DFT results

Al2O3/Si(001) interface, mean line of the regular O atoms inside the amorphous Al2O3 in a stack | PBEsol ΔSCF on HSE06 geometries (remark: one small model of the interface) | O 1s core-level binding energy referenced to the Si VBM, calibrated against one measured line: 531.76 eV
hydroxylated β-Ga2O3(010) with 5.8 terminal and 5.8 bridging OH/nm², reaction O-H* + (O)2GaEt* → (O)3Ga* + C2H6 (later ligand exchange; following O-H* + GaEt3 → O-GaEt2* + C2H6 and then O-H* + O-GaEt2* → (O)2GaEt* + C2H6; the grafted Ga is bonded to two O and two OH of the surface), surface supercell of 1.37 nm² | ωB97M-V//r2SCAN+rVV10 (remark: not checked against measurements) | overall reaction energy, products separated: 0.66 eV | reaction energy to the adsorbed products, before desorption: 0.29 eV | desorption energy of the volatile product: 0.38 eV